DFT results

Compound	Symmetry	Case	Method	Result	experiment
zinc-blende GaAs	F-43m	(311) surface	r2SCAN	surface energy σ 0.90 J/m²	GaAs (F-43m): surface energy = 0.73 J/m² (single crystal, (110) face, indentation bend fracture)
Hf on InGaAs2(001)	-	-	r2SCAN	areal energy density of the interface -0.767 J/m²	-